Computed values

We ran r2SCAN meta-GGA on TiNbO4(OH) [Pnma] (window: 700 1400) and found that its scattering efficiency of the strongest Raman line between 700 and 1400 cm⁻¹ is 448.8 10⁻⁹ per cm and steradian, its scattering efficiency of all the Raman lines between 700 and 1400 cm⁻¹, longitudinal ones aside is 903.1 10⁻⁹ per cm and steradian, its share of the strongest Raman line between 700 and 1400 cm⁻¹ in the spectrum's area is 14 % and its highest vibration at Γ, without the longitudinal shift is 3077 cm⁻¹.